1. Ca2Zn3Ga4Ge [P-4m2, #115]: r2SCAN absorptive part of the interband relative permittivity at 0.5 eV 45, absorptive part of the interband relative permittivity at 0.75 eV 31, absorptive part of the interband relative permittivity at 1 eV 22, absorptive part of the interband relative permittivity at 1.25 eV 19, absorptive part of the interband relative permittivity at 1.5 eV 21, absorptive part of the interband relative permittivity at 2 eV 29
2. SnSbSe3 [P2_1/m, #11]: r2SCAN+rVV10 absorptive part of the interband relative permittivity at 0.5 eV 15, absorptive part of the interband relative permittivity at 0.75 eV 13, absorptive part of the interband relative permittivity at 1 eV 8.5, absorptive part of the interband relative permittivity at 1.25 eV 4.0, absorptive part of the interband relative permittivity at 1.5 eV 4.5, absorptive part of the interband relative permittivity at 2 eV 20
3. Y8GeTe4Se3 [R-3m, #166]: r2SCAN+rVV10 absorptive part of the interband relative permittivity at 0.5 eV 56, absorptive part of the interband relative permittivity at 0.75 eV 17, absorptive part of the interband relative permittivity at 1 eV 6.3, absorptive part of the interband relative permittivity at 1.25 eV 9.3, absorptive part of the interband relative permittivity at 1.5 eV 13, absorptive part of the interband relative permittivity at 2 eV 6.1
4. Cu6InO8 [Fm-3m, #225]: r2SCAN absorptive part of the interband relative permittivity at 0.5 eV 8.8, absorptive part of the interband relative permittivity at 0.75 eV 6.3, absorptive part of the interband relative permittivity at 1 eV 8.7, absorptive part of the interband relative permittivity at 1.25 eV 7.6, absorptive part of the interband relative permittivity at 1.5 eV 5.8, absorptive part of the interband relative permittivity at 2 eV 2.5
5. Mg3AuZn [Imma, #74]: r2SCAN absorptive part of the interband relative permittivity at 3 eV 7.5, absorptive part of the interband relative permittivity at 5 eV 2.3
6. YNiRuSi2 [I-4m2]: r2SCAN absorptive part of the interband relative permittivity at 0.5 eV 47, absorptive part of the interband relative permittivity at 0.75 eV 42, absorptive part of the interband relative permittivity at 1 eV 33, absorptive part of the interband relative permittivity at 1.25 eV 26, absorptive part of the interband relative permittivity at 1.5 eV 21, absorptive part of the interband relative permittivity at 2 eV 16
7. NbPdZn [Cmcm]: r2SCAN absorptive part of the interband relative permittivity at 3 eV 12, absorptive part of the interband relative permittivity at 5 eV 8.2
8. MgPd2Ag6 [C2/m, #12]: r2SCAN absorptive part of the interband relative permittivity at 0.5 eV 69, absorptive part of the interband relative permittivity at 0.75 eV 33, absorptive part of the interband relative permittivity at 1 eV 12, absorptive part of the interband relative permittivity at 1.25 eV 6.0, absorptive part of the interband relative permittivity at 1.5 eV 4.4, absorptive part of the interband relative permittivity at 2 eV 5.7
9. Cr2MnAl [Immm, #71]: r2SCAN absorptive part of the interband relative permittivity at 0.5 eV 18, absorptive part of the interband relative permittivity at 0.75 eV 29, absorptive part of the interband relative permittivity at 1 eV 29, absorptive part of the interband relative permittivity at 1.25 eV 29, absorptive part of the interband relative permittivity at 1.5 eV 24, absorptive part of the interband relative permittivity at 2 eV 17
10. ZrRu3Al2 [P4/mmm]: r2SCAN absorptive part of the interband relative permittivity at 0.5 eV 36, absorptive part of the interband relative permittivity at 0.75 eV 19, absorptive part of the interband relative permittivity at 1 eV 12, absorptive part of the interband relative permittivity at 1.25 eV 8.3, absorptive part of the interband relative permittivity at 1.5 eV 7.7, absorptive part of the interband relative permittivity at 2 eV 12
11. MgZr2TaN4 [P2/m, #10]: r2SCAN absorptive part of the interband relative permittivity at 3 eV 1.8, absorptive part of the interband relative permittivity at 5 eV 4.0
12. Cu6InO8Cl [Fm-3m, #225]: r2SCAN absorptive part of the interband relative permittivity at 3 eV 6.0, absorptive part of the interband relative permittivity at 5 eV 1.7
13. Sc3Cu4Ge4 [Immm]: r2SCAN absorptive part of the interband relative permittivity at 0.5 eV 42, absorptive part of the interband relative permittivity at 0.75 eV 20, absorptive part of the interband relative permittivity at 1 eV 18, absorptive part of the interband relative permittivity at 1.25 eV 17, absorptive part of the interband relative permittivity at 1.5 eV 19, absorptive part of the interband relative permittivity at 2 eV 22
14. Y2CuZn [P4/mmm, #123]: r2SCAN absorptive part of the interband relative permittivity at 3 eV 9.5, absorptive part of the interband relative permittivity at 5 eV 6.4
15. LaAu4Al8Si [I4/mmm, #139]: r2SCAN absorptive part of the interband relative permittivity at 3 eV 16, absorptive part of the interband relative permittivity at 5 eV 7.3
16. La3Mg7Al4 [C2/m, #12]: r2SCAN absorptive part of the interband relative permittivity at 3 eV 9.5, absorptive part of the interband relative permittivity at 5 eV 4.8